DFT results

Al5P2AsSb2 (space group No. 160), -3% biaxial strain in the (0001) plane, other dimensions held
functional: r²SCAN
lowest optical phonon at the zone centre (negative if imaginary): 40.74 cm⁻¹

CaAlSnH (space group No. 156)
functional: mTASK
hole mass (harmonic mean over directions): 0.174 m_e